Computed values

monoclinic Al₇P₂As₃Sb₂ in Cm, monoclinic / OFR2 / calculated minimum vertical band gap 0.846 eV
monoclinic Ag₂Al₂S₃Te in C2, monoclinic, +1.6% uniaxial strain along [001], other dimensions held / DFT (r2SCAN) / calculated minimum vertical band gap 2.075 eV
tetragonal Na₂SiMoN₄ in I4̄, tetragonal, +4.5% biaxial strain in the (001) plane / DFT-PBEsol / calculated minimum vertical band gap 2.446 eV
tetragonal Pb₂Cd₂SnS₅ in I4mm, tetragonal, -1% biaxial strain in the (110) plane / hybrid DFT (HSE06) / calculated minimum vertical band gap 0.931 eV / strain energy E_s 1.958 meV atom⁻¹ / direction-averaged in-plane stress σ_ip (positive for tension) -1.205 GPa